Cs3UCl8 [P63mc] was studied in r2SCAN+U, where its saturation magnetization equals 0.028 T.
Li6Ce4F19 [I23, #197] was studied in r2SCAN+U, where its saturation magnetization equals 0.11 T and its spin polarisation P(EF) equals 100 %.
Within r2SCAN+rVV10, K3Y2CrSe6 [C2/m, #12] is found to have a saturation magnetization of 0.11 T.
Within r2SCAN, FePdPt4 [P4/mmm, #123] is found to have a saturation magnetization of 0.61 T and a spin polarisation P(EF) of -24 %.
Within r2SCAN, La4Ir [Cmce, #64] is found to have a saturation magnetization of 0.045 T and a spin polarisation P(EF) of 22 %.
Within r2SCAN+U, MnPdAsO6 [C2/c, #15] is found to have a saturation magnetization of 0.51 T.
Pb2GdTaO6 [C2/m, #12] was studied in r2SCAN, where its saturation magnetization equals 0.56 T.
KTc2Cl11 [P-1, #2] was studied in r2SCAN+rVV10, where its saturation magnetization equals 0.14 T and its spin polarisation P(EF) equals 100 %.
Sc3Zr [P-6m2, #187] was studied in r2SCAN, where its saturation magnetization equals 0.20 T and its spin polarisation P(EF) equals -7 %.
V(PO4)(OH) [C2/c, #15] was studied in r2SCAN+U, where its saturation magnetization equals 0.14 T.
Within r2SCAN, Ca2Ni16Ga [R3m, #160] is found to have a saturation magnetization of 0.40 T and a spin polarisation P(EF) of -67 %.
Within r2SCAN, YScAs [P4/nmm, #129] is found to have a saturation magnetization of 0.032 T and a spin polarisation P(EF) of 30 %.
ZrCo6Zn6 [Immm, #71] was studied in r2SCAN, where its saturation magnetization equals 0.65 T and its spin polarisation P(EF) equals 25 %.
Within r2SCAN+rVV10, Rb2LaUTe4 [P2/m, #10] is found to have a saturation magnetization of 0.11 T.
Within r2SCAN+U+rVV10, Mn5O9F [P1] is found to have a saturation magnetization of 1.16 T.
Tl3CeF6 [P21/c, #14] was studied in r2SCAN+U, where its saturation magnetization equals 0.054 T.
KNaVSe3 [C2/c, #15] was studied in r2SCAN+rVV10, where its saturation magnetization equals 0.072 T.
FeCo6Pt [C2/m, #12] was studied in r2SCAN, where its saturation magnetization equals 1.82 T and its spin polarisation P(EF) equals -67 %.
K3Ce3GeS8 [R-3m] was studied in r2SCAN+rVV10, where its saturation magnetization equals 0.028 T and its spin polarisation P(EF) equals 100 %.
NiTa4S8 [P63/mmc, #194] was studied in r2SCAN, where its saturation magnetization equals 0.090 T and its spin polarisation P(EF) equals 9 %.
CaMgNiF6 [P-31c, #163] was studied in r2SCAN+U, where its saturation magnetization equals 0.21 T.
Within r2SCAN+U, KMn(HSO4)(SO4)·2H2O [P1, #1] is found to have a saturation magnetization of 0.27 T.
Within r2SCAN+U, Cs2RbPuF6 [Fm-3m, #225] is found to have a saturation magnetization of 0.24 T.
Ca8Fe3N8 [C2/m, #12] was studied in r2SCAN, where its saturation magnetization equals 0.078 T and its spin polarisation P(EF) equals 100 %.